| compound | system | theory | remark | result |
|---|---|---|---|---|
| wz-AlN:In,Lu with 4.17% In and 4.17% Lu as percentages of all cation sites | stress-free, one Al44In2Lu2N48 SQS, most favourable unconstrained ferroelectric reversal path identified in a cell of 48 f.u. | GGA-PBEsol | not checked against measurements | ferroelectric switching energy barrier 83.0 meV per formula unit |
| wz-AlN containing substitutional C and O at anion-site fractions of 4.17% and 4.17%, respectively | zero stress, Al48C2N44O2 supercell, homogeneous polarization switching via the layered hexagonal phase | r²SCAN+rVV10 | not checked against measurements | ferroelectric switching energy barrier 206.5 meV per formula unit; energy difference between the reversed and initial states at fixed dopant positions 0.0 meV per formula unit; P_s along c (ΔP/2) 133.8 μC/cm2 |
| Zn-doped polar orthorhombic Hf0.5Zr0.5O2 (Pca2₁) with Zn on 3.12% of cation sites and charge-compensating vacancies on 1.56% of O sites | (111) epitaxial film, biaxial strain of -2%, alloy modelled by one Zr16Hf15ZnO63 SQS, spatially uniform switching via a tetragonal structure | r²SCAN | not checked against measurements; the tetragonal structure is distorted | ferroelectric switching energy barrier 44.1 meV per formula unit; energy difference between the reversed and initial states at fixed dopant positions 13.4 meV per formula unit; P_s along c (ΔP/2) 50.7 μC/cm2 |
| polar orthorhombic Hf0.5Zr0.5O2 (space group Pca2_1) with 3.12% of the cations replaced by Al and 1.56% of the anions replaced by H | zero stress, single Zr16Hf15AlO63H SQS cell, homogeneous polarization switching with polar and spacer layers interchanged | r²SCAN | not checked against measurements; another path to the same state is lower | ferroelectric switching energy barrier 76.3 meV per formula unit |
| Sr-doped polar orthorhombic Hf0.5Zr0.5O2 (Pca2₁) with Sr on 3.12% of cation sites and charge-compensating vacancies on 1.56% of O sites | (111)-oriented film at -3% biaxial strain, single Zr16Hf15SrO63 special quasirandom structure, lowest unconstrained polarization-switching path found for 32 formula units | DFT-LDA | not checked against measurements | ferroelectric switching energy barrier 22.7 meV per formula unit |